Computed values

ordered As<sub>2</sub>Se<sub>1.5</sub>S<sub>1.5</sub>, sheet by revTPSS (remark: doubtful: it includes the strain energy of another functional's geometry) => enthalpy of mixing from the two-dimensional end members As<sub>2</sub>Se<sub>3</sub> and As<sub>2</sub>S<sub>3</sub> of the same structure type 2.246 meV/atom